| compound | space group | case | functional | remark | result |
|---|---|---|---|---|---|
| GeCSi6 | Cm | ε_biax = -1.2% in the (100) plane | optB88-vdW | - | mean density of states in a window of roughly ±0.2 eV centred on EF 0.090 states/eV per atom; energy relative to the unstrained structure 3.406 meV/atom; mean biaxial stress (tension positive) -2.413 GPa |
| Ru3NiCuAl3 | Amm2 | ε_biax = -0.5% in the (001) plane | PBEsol | - | mean density of states in a window of roughly ±0.2 eV centred on EF 0.936 states/eV per atom; energy relative to the unstrained structure 0.755 meV/atom; mean biaxial stress (tension positive) -1.969 GPa |
| Cr4C3N | Pm-3m | - | PBEsol | not the ground state | mean density of states in a window of roughly ±0.2 eV centred on EF 0.900 states/eV per atom; near-EF spin polarization 42.03 %; isotropic shear modulus μ (Hill approximation) 137.8 GPa; VRH Young's modulus 356.2 GPa; c11 599.2 GPa; c12 130.0 GPa |
| ordered GeSTe0.75Se0.25 | - | 2D sheet | PBEsol | - | mean density of states in a window of roughly ±0.2 eV centred on EF 0.440 states/eV per atom |
| IrPd2Au3 | C2/m | - | PBE | - | mean density of states in a window of roughly ±0.2 eV centred on EF 0.926 states/eV per atom |
| SnCdSeTe | Cm | - | LDA | - | mean density of states in a window of roughly ±0.2 eV centred on EF 0.152 states/eV per atom |
| NbWSe4 | P-6m2 | - | LDA | - | mean density of states in a window of roughly ±0.2 eV centred on EF 0.469 states/eV per atom |
| La2NiAlO6 | P4/mmm | - | PBE | - | mean density of states in a window of roughly ±0.2 eV centred on EF 0.100 states/eV per atom; near-EF spin polarization 0.91 %; maximum site-projected spin moment 0.178 μ_B |
| PtRh4Al5 | P4/m | - | PW91 | - | mean density of states in a window of roughly ±0.2 eV centred on EF 0.268 states/eV per atom |
| ordered Si0.5Ge0.5 | P6_3/mmc | - | optB88-vdW | doubtful | mean density of states in a window of roughly ±0.2 eV centred on EF 0.360 states/eV per atom |
| MnP-type NiSi | Pnma | at 3 GPa | PBEsol | - | mean density of states in a window of roughly ±0.2 eV centred on EF 0.249 states/eV per atom |
| TaPtS2Se2 | C2/m | - | MS2 | - | mean density of states in a window of roughly ±0.2 eV centred on EF 0.582 states/eV per atom |
| TiMo3N4 | P2/m | - | WC | - | mean density of states in a window of roughly ±0.2 eV centred on EF 0.413 states/eV per atom |
| HfSnSe4 | P4/mmm | - | r2SCAN | - | mean density of states in a window of roughly ±0.2 eV centred on EF 0.547 states/eV per atom |
| AgCuAl | P3m1 | - | PBEsol | - | mean density of states in a window of roughly ±0.2 eV centred on EF 0.294 states/eV per atom; Fermi-surface average of vF 9.305 10⁵ m/s; direction-averaged Drude plasma frequency 7.616 eV; Drude ħω_p (ab-plane component) 7.347 eV; Drude ħω_p (c-axis component) 8.127 eV; ρ0λ averaged over transport directions 9.125 10⁻¹⁶ Ω m² |
| AuYH4 | Cmmm | at 4.5 GPa | r2SCAN | - | mean density of states in a window of roughly ±0.2 eV centred on EF 0.079 states/eV per atom |